Simulation summary

| Formula | Space group | System | Theory | Result |
|---|---|---|---|---|
| RbLiCrO₄ | P31c | neutral Cr vacancy defect (VCr), periodic cell with 42 atoms | HSE06 hybrid DFT | theoretical largest gap near E_F 3.134 eV; theoretical occupied-unoccupied gap 3.134 eV; total spin magnetic moment of the cell 6 μB; maximum atom-resolved spin moment 1.453 μB |
| ordered PbS₀.₃₇₅Se₀.₁₂₅Te₀.₅ | R3̄m | - | SG4 | theoretical largest gap near E_F 0.499 eV; theoretical occupied-unoccupied gap 0.499 eV |
| MgSc2SnO6 | R3 | - | r2SCAN meta-GGA | theoretical largest gap near E_F 4.554 eV; theoretical occupied-unoccupied gap 4.554 eV |
| CsHg₂InTe₄ | I222 | - | DD-RSH-CAM | theoretical largest gap near E_F 2.518 eV; theoretical occupied-unoccupied gap 2.518 eV |
| YInSnBr₆ | P312 | - | HSE06 hybrid DFT | theoretical largest gap near E_F 3.658 eV; theoretical occupied-unoccupied gap 3.658 eV |
| MgLa₂GeO₆ | R3̄ | Y-for-La substitution (YLa), 1 out of 8 | HSE06 hybrid DFT | theoretical largest gap near E_F 6.173 eV; theoretical occupied-unoccupied gap 6.173 eV |
| In4Ga2PAs5 | Pmm2 | Sb substituting for As (site 3 of 5), 1 in 10 | r2SCAN meta-GGA | theoretical largest gap near E_F 0.225 eV; theoretical occupied-unoccupied gap 0.225 eV |
| FeGa3 | P42/mnm | - | CAM-B3LYP | theoretical largest gap near E_F 3.212 eV; theoretical occupied-unoccupied gap 3.212 eV |